Calculated properties

Formula	Case	Method	Remark	Result
interstitial H in amorphous In-Sn-Zn oxide (In:Sn:Zn = 4:1:1)	150-atom sample no. 5	r2SCAN + transition-state theory	a learned potential made the glass; the activation energy is too high, to judge by measurements on In-Ga-Zn oxides	activation energy of the defect's diffusivity (charge +1, 100 to 400 °C) 1.21 eV; log10 of the diffusivity's Arrhenius prefactor in cm²/s (charge +1, 100 to 400 °C) -1.4
H interstitial in amorphous In-Ga-Zn-O (In:Ga:Zn = 10:1:1)	model 2 (177 atoms/cell)	HSE06 + transition-state theory with r2SCAN prefactors	a learned potential made the glass; the activation energy is too high, to judge by measurements	activation energy of the defect's diffusivity (charge +1, 100 to 400 °C) 1.36 eV; log10 of the diffusivity's Arrhenius prefactor in cm²/s (charge +1, 100 to 400 °C) -1.2
H interstitial defect in a low-density amorphous InGaZnO₄ network (4.75 g cm⁻³)	model 7 (168 atoms/cell)	HSE06 + transition-state theory with r2SCAN prefactors	a learned potential made the glass; the activation energy is too high, to judge by measurements	activation energy of the defect's diffusivity (charge +1, 100 to 400 °C) 1.30 eV; log10 of the diffusivity's Arrhenius prefactor in cm²/s (charge +1, 100 to 400 °C) -1.9
H interstitial in an amorphous In-Si mixed oxide (In:Si = 14:1 by moles of metal)	model 4 (152 atoms/cell)	HSE06 + transition-state theory with r2SCAN prefactors	a learned potential made the glass; the activation energy is too high, to judge by measurements on In-Ga-Zn oxides	activation energy of the defect's diffusivity (charge +1, 100 to 400 °C) 1.01 eV; log10 of the diffusivity's Arrhenius prefactor in cm²/s (charge +1, 100 to 400 °C) -1.6
H interstitial in amorphous In-Ga-Zn-O (In:Ga:Zn = 2:2:1)	model 8 (168 atoms/cell)	DD-PBE0 + transition-state theory with r2SCAN prefactors	a learned potential made the glass; the activation energy is too high, to judge by measurements	activation energy of the defect's diffusivity (charge +1, 100 to 400 °C) 1.00 eV; log10 of the diffusivity's Arrhenius prefactor in cm²/s (charge +1, 100 to 400 °C) -1.7
interstitial H in amorphous In-Si-Zn oxide (In:Si:Zn = 3:1:2)	145-atom sample no. 5	DD-PBE0 + transition-state theory with r2SCAN prefactors	a learned potential made the glass; the activation energy is too high, to judge by measurements on In-Ga-Zn oxides	activation energy of the defect's diffusivity (charge +1, 100 to 400 °C) 1.17 eV; log10 of the diffusivity's Arrhenius prefactor in cm²/s (charge +1, 100 to 400 °C) -1.4
interstitial H in amorphous In-Ga oxide (In:Ga = 1:1)	180-atom sample no. 4	HISS + transition-state theory with r2SCAN prefactors	a learned potential made the glass; the activation energy is too high, to judge by measurements	activation energy of the defect's diffusivity (charge +1, 100 to 400 °C) 1.34 eV; log10 of the diffusivity's Arrhenius prefactor in cm²/s (charge +1, 100 to 400 °C) -1.4
interstitial H in amorphous Sn-Zn oxide (Sn:Zn = 1:1)	155-atom sample no. 2	DD-PBE0 + transition-state theory with r2SCAN prefactors	a learned potential made the glass; the activation energy is too high, to judge by measurements on In-Ga-Zn oxides	activation energy of the defect's diffusivity (charge +1, 100 to 400 °C) 1.11 eV; log10 of the diffusivity's Arrhenius prefactor in cm²/s (charge +1, 100 to 400 °C) -2.2
interstitial H in amorphous In-Zn oxide (In:Zn = 1:5)	150-atom sample no. 6	r2SCAN + transition-state theory	a learned potential made the glass; the activation energy is too high, to judge by measurements	activation energy of the defect's diffusivity (charge +1, 100 to 400 °C) 0.86 eV; log10 of the diffusivity's Arrhenius prefactor in cm²/s (charge +1, 100 to 400 °C) -2.1
H interstitial in an amorphous In-Sn mixed oxide (In:Sn = 5:1 by moles of metal)	model 6 (155 atoms/cell)	HISS + transition-state theory with r2SCAN prefactors	a learned potential made the glass; the activation energy is too high, to judge by measurements on In-Ga-Zn oxides	activation energy of the defect's diffusivity (charge +1, 100 to 400 °C) 1.35 eV; log10 of the diffusivity's Arrhenius prefactor in cm²/s (charge +1, 100 to 400 °C) -1.0
H interstitial in an amorphous In-Si mixed oxide (In:Si = 5:1 by moles of metal)	averaged over samples	DD-PBE0 + transition-state theory with r2SCAN prefactors	a learned potential made the glass; the activation energy is too high, to judge by measurements on In-Ga-Zn oxides	activation energy of the defect's diffusivity (charge +1, 100 to 400 °C) 1.32 eV
O vacancy in amorphous In–Ga–Zn–O with a cation ratio In:Ga:Zn of 4:1:1	model 5 (174 atoms/cell)	HISS + transition-state theory with r2SCAN prefactors	a learned potential made the glass; not checked against measurements; a lower path may be missing	activation energy of the defect's diffusivity (charge +2, 100 to 400 °C) 1.37 eV; log10 of the diffusivity's Arrhenius prefactor in cm²/s (charge +2, 100 to 400 °C) -2.4
H interstitial in amorphous In-Ga-Sn-O (In:Ga:Sn = 4:1:1)	model 6 (155 atoms/cell)	r2SCAN + transition-state theory	a learned potential made the glass; the activation energy is too high, to judge by measurements on In-Ga-Zn oxides	activation energy of the defect's diffusivity (charge +1, 100 to 400 °C) 1.40 eV; log10 of the diffusivity's Arrhenius prefactor in cm²/s (charge +1, 100 to 400 °C) -1.1
H interstitial in an amorphous In-Ge mixed oxide (In:Ge = 5:1 by moles of metal)	model 2 (155 atoms/cell)	HSE06 + transition-state theory with r2SCAN prefactors	a learned potential made the glass; the activation energy is too high, to judge by measurements on In-Ga-Zn oxides; corrected for the glass's own relaxation	activation energy of the defect's diffusivity (charge +1, 100 to 400 °C) 1.31 eV; log10 of the diffusivity's Arrhenius prefactor in cm²/s (charge +1, 100 to 400 °C) -2.0